Calculated properties

Q: What does r2SCAN+rVV10 give for tetragonal Sr3BaS4 (P4/mmm, no. 123)?
A: The bulk elastic modulus is 52 GPa.